First-principles data

## V_O with added H near the a-Al2O3/a-InGaZnO4 interface, 2.0 angstroms inside the Al2O3 (amorphous) from interface 1
r2SCAN results
remark: one site in one model; the defect moves or rebonds away from this site; a lower structure may be missing; the passivant doesn't stay bonded at the defect; includes a wider rearrangement of the stack; its depth differs with its charge; not checked against measurements
binding energy (positive if bound) relative to interstitial H 5.2 Å into the amorphous Al2O3 (Fermi level at the VBM of amorphous InGaZnO4): 0.36 eV
binding energy (positive if bound) relative to interstitial H 5.2 Å into the amorphous Al2O3 (Fermi level at the CBM of amorphous InGaZnO4): 0.36 eV